Relaxed structures from a DFT study of the reaction SiH3CH3* → CH3* + SiH3* on Si-terminated NiSi2(111) precovered with 9.5 Cl per nm²

They can include metastable forms and reference structures, such as a clean host or a free molecule. Learned potentials proposed many of the starting structures, and made any amorphous part.

A slab (Cl11Ni36Si72), relaxed in rev-vdW-DF2 with the first 54 atoms held:
119
Lattice="11.5344 0 0 -5.7672 9.9891 0 0 0 30" pbc="T T F"
Si 0 2.22 6
Si 3.845 2.22 6
Si 7.69 2.22 6
Si -1.922 5.55 6
Si 1.922 5.55 6
Si 5.767 5.55 6
Si -3.845 8.879 6
Si 0 8.879 6
Si 3.845 8.879 6
Ni 1.922 1.11 6.785
Ni 5.767 1.11 6.785
Ni 9.612 1.11 6.785
Ni 0 4.44 6.785
Ni 3.845 4.44 6.785
Ni 7.69 4.44 6.785
Ni -1.922 7.769 6.785
Ni 1.922 7.769 6.785
Ni 5.767 7.769 6.785
Si 0 0 7.57
Si 3.845 0 7.57
Si 7.69 0 7.57
Si -1.922 3.33 7.57
Si 1.922 3.33 7.57
Si 5.767 3.33 7.57
Si -3.845 6.659 7.57
Si 0 6.659 7.57
Si 3.845 6.659 7.57
Si 1.922 1.11 9.139
Si 5.767 1.11 9.139
Si 9.612 1.11 9.139
Si 0 4.44 9.139
Si 3.845 4.44 9.139
Si 7.69 4.44 9.139
Si -1.922 7.769 9.139
Si 1.922 7.769 9.139
Si 5.767 7.769 9.139
Ni 0 0 9.924
Ni 3.845 0 9.924
Ni 7.69 0 9.924
Ni -1.922 3.33 9.924
Ni 1.922 3.33 9.924
Ni 5.767 3.33 9.924
Ni -3.845 6.659 9.924
Ni 0 6.659 9.924
Ni 3.845 6.659 9.924
Si 0 2.22 10.709
Si 3.845 2.22 10.709
Si 7.69 2.22 10.709
Si -1.922 5.55 10.709
Si 1.922 5.55 10.709
Si 5.767 5.55 10.709
Si -3.845 8.879 10.709
Si 0 8.879 10.709
Si 3.845 8.879 10.709
Si 3.87 0.001 12.288
Si 11.531 0.001 12.273
Si -1.908 3.309 12.275
Si 1.936 3.338 12.283
Si 5.791 3.302 12.262
Si -3.825 6.632 12.287
Si 0.052 6.641 12.292
Si 3.906 6.648 12.264
Si 1.956 9.975 12.268
Ni 3.846 2.229 13.046
Ni 7.716 2.184 13.04
Ni 2.009 5.57 13.048
Ni -3.857 8.884 13.033
Ni -0.004 2.213 13.067
Ni -1.885 5.516 13.069
Ni 5.814 5.491 13.062
Ni 0.045 8.874 13.059
Ni 3.865 8.869 13.073
Si 5.759 7.715 13.848
Si -1.913 7.761 13.752
Si 1.928 1.109 13.868
Si 5.774 1.145 13.897
Si 7.744 4.358 13.923
Si 0.097 4.453 13.867
Si 9.622 1.087 13.958
Si 3.889 4.43 13.998
Si 1.96 7.784 13.986
Si 7.714 2.152 15.444
Si 3.757 2.251 15.428
Si 5.895 5.348 15.439
Si -1.784 5.519 15.45
Si 2.127 5.675 15.45
Si -3.903 8.804 15.389
Si -0.034 8.92 15.401
Si 0.099 2.274 15.453
Si 3.821 8.85 15.499
Ni -1.941 7.77 15.999
Ni 1.901 0.992 16.139
Ni 0.254 4.515 16.121
Ni 5.75 7.59 16.101
Ni 9.751 1.148 16.23
Ni 5.699 1.184 16.201
Ni 7.939 4.373 16.225
Ni 3.926 4.426 16.407
Ni 1.776 7.923 16.356
Si -3.794 6.659 16.819
Si -1.917 9.903 16.825
Si 5.787 9.777 16.896
Si -1.566 3.404 16.973
Si -0.105 6.645 16.956
Si 5.236 2.951 17.625
Si 1.966 4.028 17.616
Si 4.529 6.314 17.591
Si 1.161 9.897 17.555
Cl 1.802 1.951 18.245
Cl 8.74 0.75 18.306
Cl 7.133 3.776 18.303
Cl 2.81 7.457 18.332
Cl -0.796 6.595 18.922
Cl -1.321 3.356 19.049
Cl 5.908 9.455 18.964
Cl 0.351 9.5 19.431
Cl 5.309 6.084 19.521
Cl 4.635 2.502 19.573
Cl 1.904 4.703 19.593
